Simulation summary

Q: What does DFT (r2SCAN) give for Tl<sub>2</sub>TaCl<sub>6</sub> (space group No. 164)?
A: The electronic DOS in a window of about ±0.4 eV centered on the Fermi energy is 0.741 states/eV per atom, the Voigt–Reuss–Hill shear modulus is 5.60 GPa, the Young's modulus (Voigt–Reuss–Hill average) is 15.03 GPa, the C11 is 37.97 GPa, the C12 is 14.99 GPa and the C13 is 4.95 GPa.

Q: What does hybrid DFT (HSE06) give for NiPd<sub>2</sub>Si<sub>4</sub> (space group No. 12)?
A: The electronic DOS in a window of about ±0.4 eV centered on the Fermi energy is 0.238 states/eV per atom.

Q: What does DFT (r2SCAN) give for neutral copper on the rhodium site in MgRhCu<sub>2</sub> (space group No. 123) (simulation box of 32 atoms)?
A: The electronic DOS in a window of about ±0.4 eV centered on the Fermi energy is 0.403 states/eV per atom.

Task: estimate the DFT-PBEsol result for tantalum replacing calcium (11-fold site) in Ca<sub>2</sub>CuGe<sub>2</sub> (space group No. 12) (substituted fraction x = 1/12).
Answer: electronic DOS in a window of about ±0.4 eV centered on the Fermi energy 0.341 states/eV per atom

Q: What does SOGGA give for a neutral boron interstitial defect in TaCuGe<sub>2</sub> (space group No. 129) (simulation box of 32 atoms)?
A: The electronic DOS in a window of about ±0.4 eV centered on the Fermi energy is 0.286 states/eV per atom.

Q: What does DFT-PBEsol give for a neutral oxygen interstitial defect in tungsten diboride (space group No. 166) (simulation box of 36 atoms)?
A: The electronic DOS in a window of about ±0.4 eV centered on the Fermi energy is 0.189 states/eV per atom.

Q: What does DFT (r2SCAN) give for copper replacing palladium (site 2 of 5) in Sc<sub>3</sub>Pd<sub>12</sub>Al (space group No. 123) (substituted fraction x = 1/24)?
A: The electronic DOS in a window of about ±0.4 eV centered on the Fermi energy is 0.572 states/eV per atom.

Task: estimate the N12 result for tungsten replacing tantalum (site 2 of 2) in Ta<sub>4</sub>VMoC<sub>4</sub> (space group No. 2) (substituted fraction x = 1/12) (remark: doubtful: the cells may differ in a second way, such as a distortion that only some of them made, so their differences needn't come from the stated change).
Answer: electronic DOS in a window of about ±0.4 eV centered on the Fermi energy 0.566 states/eV per atom

Q: What does r2SCAN+rVV10 give for Sr<sub>2</sub>Pt<sub>3</sub>AgSn<sub>4</sub> (space group No. 115)?
A: The electronic DOS in a window of about ±0.4 eV centered on the Fermi energy is 0.425 states/eV per atom.

Task: estimate the DFT (r2SCAN) result for Ti<sub>3</sub>Nb<sub>3</sub>Ir<sub>2</sub> (space group No. 25).
Answer: electronic DOS in a window of about ±0.4 eV centered on the Fermi energy 0.836 states/eV per atom

Task: estimate the HSE12s result for La<sub>9</sub>AlSn<sub>2</sub> (space group No. 123).
Answer: electronic DOS in a window of about ±0.4 eV centered on the Fermi energy 1.006 states/eV per atom

Q: What does TM give for neutral silver on the gold site (next to 2 Ag, 7 Au and 2 Ge) in Au<sub>6</sub>Ag<sub>2</sub>Ge (space group No. 65) (simulation box of 27 atoms) (remark: doubtful: the cells may differ in a second way, such as a distortion that only some of them made, so their differences needn't come from the stated change)?
A: The electronic DOS in a window of about ±0.4 eV centered on the Fermi energy is 0.316 states/eV per atom.

Q: What does r2SCAN+rVV10 give for a neutral platinum monovacancy (site 5 of 5) in MoCoPt<sub>14</sub> (space group No. 123) (simulation box of 32 atoms)?
A: The electronic DOS in a window of about ±0.4 eV centered on the Fermi energy is 0.999 states/eV per atom, the spin polarisation near the Fermi level is -1.68 %, the M<sub>tot</sub> per cell is 6.549 μB and the largest local magnetic moment (spin contribution) is 2.368 μB.

Q: What does SG4 give for neutral rhodium on the scandium site in Sc<sub>3</sub>RhPd<sub>2</sub>Ga<sub>3</sub> (space group No. 189) (simulation box of 27 atoms)?
A: The electronic DOS in a window of about ±0.4 eV centered on the Fermi energy is 0.584 states/eV per atom.

Task: estimate the DFT-PBEsol result for Ti substituting for Sc (next to 10 Al and 3 Cu) in Sc2PdCuAl4 (space group Amm2) (1 in 8).
Answer: electronic DOS in a window of about ±0.4 eV centered on the Fermi energy 0.403 states/eV per atom

Task: estimate the MS2 result for MnIr<sub>11</sub>Sn<sub>12</sub> (space group No. 162).
Answer: electronic DOS in a window of about ±0.4 eV centered on the Fermi energy 0.467 states/eV per atom, spin polarisation near the Fermi level -9.56 % and largest local magnetic moment (spin contribution) 3.737 μB

Q: What does DFT-PBEsol give for a neutral arsenic monovacancy (next to 6 In) in In<sub>2</sub>AlAs<sub>3</sub> (space group No. 164) (simulation box of 24 atoms) (remark: doubtful)?
A: The electronic DOS in a window of about ±0.4 eV centered on the Fermi energy is 0.372 states/eV per atom.

Task: estimate the DFT (LDA) result for aluminum diboride (space group No. 191).
Answer: electronic DOS in a window of about ±0.4 eV centered on the Fermi energy 0.123 states/eV per atom

Task: estimate the DFT (r2SCAN) result for CoPt<sub>4</sub>Ni<sub>4</sub> (space group No. 139).
Answer: electronic DOS in a window of about ±0.4 eV centered on the Fermi energy 1.015 states/eV per atom, spin polarisation near the Fermi level -57.73 % and largest local magnetic moment (spin contribution) 2.149 μB

Q: What does HSEsol give for copper replacing silver in Ti<sub>4</sub>AgC<sub>3</sub> (space group No. 194) (with 16.7% copper)?
A: The electronic DOS in a window of about ±0.4 eV centered on the Fermi energy is 0.318 states/eV per atom.

Q: What does hybrid DFT (HSE06) give for a neutral cerium monovacancy in CeOsSi<sub>3</sub> (space group No. 107) (simulation box of 25 atoms)?
A: The electronic DOS in a window of about ±0.4 eV centered on the Fermi energy is 0.435 states/eV per atom.

Task: estimate the DFT (r2SCAN) result for V5Mo7 (space group C2/m).
Answer: electronic DOS in a window of about ±0.4 eV centered on the Fermi energy 0.679 states/eV per atom

Task: estimate the rMGGAC result for Ga substituting for Sn in Zr5AgSn3 (space group P63/mcm) (16.7% Ga).
Answer: electronic DOS in a window of about ±0.4 eV centered on the Fermi energy 0.650 states/eV per atom

Task: estimate the hybrid DFT (HSE06) result for a neutral selenium self-interstitial in ScGeSe (space group No. 129) (simulation box of 24 atoms).
Answer: electronic DOS in a window of about ±0.4 eV centered on the Fermi energy 0.146 states/eV per atom

Task: estimate the r2SCAN+rVV10 result for Ta<sub>7</sub>NbPb (space group No. 44) (remark: doubtful: the cells may differ in a second way, such as a distortion that only some of them made, so their differences needn't come from the stated change).
Answer: electronic DOS in a window of about ±0.4 eV centered on the Fermi energy 0.811 states/eV per atom and formation energy referenced to the I4/mmm phases of Nb<sub>8</sub>Pb and Ta<sub>8</sub>Pb -2.268 meV per atom

Q: What does DFT-PBEsol give for a neutral barium monovacancy in BaPd<sub>2</sub>Ag<sub>4</sub> (space group No. 139) (simulation box of 28 atoms)?
A: The electronic DOS in a window of about ±0.4 eV centered on the Fermi energy is 0.393 states/eV per atom.

Q: What does HSE12s give for a neutral scandium monovacancy in LaScZn<sub>2</sub> (space group No. 123) (simulation box of 32 atoms)?
A: The electronic DOS in a window of about ±0.4 eV centered on the Fermi energy is 0.769 states/eV per atom.

Task: estimate the hybrid DFT (HSE06) result for zirconium replacing hafnium in Hf<sub>4</sub>Mn (space group No. 87) (substituted fraction x = 1/20).
Answer: electronic DOS in a window of about ±0.4 eV centered on the Fermi energy 0.680 states/eV per atom

Q: What does HISS give for neutral palladium on the platinum site in Pt<sub>2</sub>Pd<sub>7</sub> (space group No. 189) (simulation box of 27 atoms)?
A: The electronic DOS in a window of about ±0.4 eV centered on the Fermi energy is 1.117 states/eV per atom.

Task: estimate the AM05 result for Ta<sub>4</sub>Rh<sub>3</sub> (space group No. 191).
Answer: electronic DOS in a window of about ±0.4 eV centered on the Fermi energy 0.776 states/eV per atom

Q: What does HISS give for MnFe4B2P (space group Fmmm)?
A: The electronic DOS in a window of about ±0.4 eV centered on the Fermi energy is 0.248 states/eV per atom, the spin polarisation near the Fermi level is -26.21 % and the largest local magnetic moment (spin contribution) is 3.225 μB.

Task: estimate the hybrid DFT (HSE06) result for titanium replacing vanadium (next to 3 Ge and 7 Si) in ordered VMoGe<sub>1.5</sub>Si<sub>2.5</sub> (space group No. 38) (substituted fraction x = 1/6).
Answer: electronic DOS in a window of about ±0.4 eV centered on the Fermi energy 0.272 states/eV per atom